DFT-r2SCAN run on La2Rh3Al (R-3m) finished: lowest zone-centre optic mode frequency (negative when imaginary) = 80.79 1/cm
MACE-MPA-0 (machine-learned potential) run on Co4Ni3Ag (P-4m2) finished: lowest zone-centre optic mode frequency (negative when imaginary) = 110.2 1/cm
MACE-MPA-0 (machine-learned potential) run on CuAlO2 (C2) (remark: doubtful) finished: lowest zone-centre optic mode frequency (negative when imaginary) = 60.45 1/cm
PET-OMat-S (machine-learned potential) run on Ti2Mo2AgCu3 (P4mm) finished: lowest zone-centre optic mode frequency (negative when imaginary) = 23.70 1/cm
MACE-MPA-0 (machine-learned potential) run on La5SbBi4 (I4/m) finished: lowest zone-centre optic mode frequency (negative when imaginary) = 52.33 1/cm
GAM run on thortveitite-type Mn2V2O7 finished: lowest zone-centre optic mode frequency (negative when imaginary) = 62.72 1/cm
PET-OMat-S (machine-learned potential) run on Pb2HgZnSe4 (Pm) finished: lowest zone-centre optic mode frequency (negative when imaginary) = 19.20 1/cm
DFT-r2SCAN run on Ta2Pt9Ni (P4/mmm) (remark: doubtful) finished: lowest zone-centre optic mode frequency (negative when imaginary) = 58.03 1/cm
PET-MAD-S 1.6+D3(BJ) (machine-learned potential) run on CI3F (Pnma) finished: lowest zone-centre optic mode frequency (negative when imaginary) = 15.16 1/cm
EAM (force field) run on WCu7 (Fm-3m) finished: lowest zone-centre optic mode frequency (negative when imaginary) = -64.38 1/cm
MACE-MPA-0 (machine-learned potential) run on Ba4Zr4O11 (Amm2) (remark: doubtful) finished: lowest zone-centre optic mode frequency (negative when imaginary) = 30.65 1/cm
DFT-PBEsol run on CsK2AsO4 (I-42m) finished: lowest zone-centre optic mode frequency (negative when imaginary) = 38.16 1/cm, ⟨ε_∞⟩ = 2.724, mean long-wavelength refractive index = 1.650, birefringence Δn (n_e − n_o) = -0.001